Computed values

Hf3Zr4GeO16 (P-42m, no. 111), wavelength: 506 by HSE06 with independent particles, at 506 nm -> refractive index n at 506 nm from the HSE06 band structure (below the direct band gap) 2.11, 506 nm birefringence with the HSE06 hybrid functional (if the photon energy is less than the direct gap) 0.061